DFT results

Calculations on an isolated pair of neutral Ne and Y atoms (lowest electronic state found, classical scattering by the repulsive part of the potential, by centre-of-mass energy) with scalar-relativistic ωB97M-V (remark: not checked against measurements) yield a transport cross section at 100 eV of 3.12 Å², a transport cross section at 300 eV of 1.78 Å², a transport cross section at 1000 eV of 0.892 Å² and a transport cross section at 3000 eV of 0.402 Å².